Simulation summary

| compound | space group | case | method | mean atomic volume [Å^3/atom] |
|---|---|---|---|---|
| ordered CsAcSe<sub>0.5</sub>S<sub>1.5</sub> | Pm, monoclinic | -0.8% uniaxial strain along [100] | PBEsol | 34.6 |
| Cd<sub>6</sub>SnO<sub>8</sub> | Fm-3m, cubic | - | PET-OMAD-S (machine-learned potential) | 13.7 |